Crystal	Space group	Case	Theory	Remark	Formation energy relative to that of Cl on Al's site [eV]
OsAl	Pm-3m	Cl at a vacancy of Os near Os on Al's site	RPBE	not checked against measurements	-0.55